Simulation summary

HSE06 predicts that He hopping between interstitial positions in zirconium oxide (ZrO$_{2}$) (monoclinic, q=0) (remark: this method missed its lab check) has a hopping barrier within the (1 0 0) plane of 1.55 eV. r2SCAN predicts that a neutral Fe-site vacancy ($\mathrm{V_{Fe}}$) in LaFe$_{9}$Si$_{4}$ (I4/mcm) (Wyck. 4d, frac. coords [0, 0.5, 0], Fe-rich regime) has a formation energy of the unrelaxed defect of 1.44 eV and a total moment difference (final − initial) of -1.5 μB. HSE06 predicts that the (001) surface of BaVO3Cl (Pnma) (ending in O over BaO2, from the bulk band edges) has a VBM depth below vacuum of 7.8 eV. r2SCAN+rVV10 with HSE06 band edges predicts that Zn on the Te site ($\mathrm{Zn_{Te}}$) in zinc telluride (ZnTe) (in the growth limit that most favours this defect) has an energy of formation for net charge +2 with the electron chemical potential at the VBM of 1.19 eV, an energy of formation for net charge +1 with the electron chemical potential at the VBM of 1.77 eV, an energy of formation for net charge 0 with the electron chemical potential at the VBM of 2.67 eV, an energy of formation for net charge -1 with the electron chemical potential at the VBM of 3.95 eV, an energy of formation for net charge -2 with the electron chemical potential at the VBM of 5.78 eV and an energy of formation for net charge -3 with the electron chemical potential at the VBM of 8.51 eV.